Calculated properties

An In atom (bonded to 5 O; 3.76 Å from the defect) at an O vacancy holding one H (charge +1; as H on metal; the missing O was bonded to 2 In and 2 Zn; nearest metals Zn at 1.8 Å, Zn at 2.0 Å, In at 2.1 Å, In at 3.0 Å and In at 3.7 Å) in amorphous indium zinc oxide with an atomic In:Zn ratio of 2:1 was studied in r2SCAN (remark: not checked against measurements; a learned potential made the glass; includes a lasting rearrangement of the glass; without the cell's charged background, about 0.2 eV higher per unit of positive charge; with the core hole its sign may differ), where its initial-state In 1s binding energy relative to the average for indium in the defect-free film equals 0.40 eV and its In 1s binding energy shift without final-state effects, relative to the same atom in the absence of the defect equals 0.30 eV.
Within PBEsol on r2SCAN geometries, amorphous Cu₅₀Ta₅₀ with one added Re atom (initially placed in the largest voids and relaxed, averaged over sites) (remark: not checked against measurements; a learned potential made the glass; other atoms move most in some hops) is found to have a solution energy at the easiest hop's saddle against bulk Re of 2.09 eV.